Simulation summary

According to r2SCAN+D4, tetragonal SiS2 (space group I-42d) has a calculated band gap of 3.41 eV.

At the PBEsol level, In4BP5 (space group I-4m2) shows a formation energy per atom of -0.02 eV atom⁻¹.

According to HSE06, Ti6Ga2C (space group P4/mmm) (under uniaxial strain of -1% in the [001] direction) has a D(E) averaged from about 0.2 eV below to about 0.2 eV above EF of 0.637 states/eV per atom, a total energy per atom referenced to zero strain of 0.812 meV per atom and a uniaxial stress (tension positive) of -1.687 GPa.

According to HSE06, LuTiN2 (space group R-3m) (in the unit cell of YTiN2) has a D(E) averaged from about 0.2 eV below to about 0.2 eV above EF of 0.272 states/eV per atom and an average Fermi velocity of 6.779 10⁵ m/s.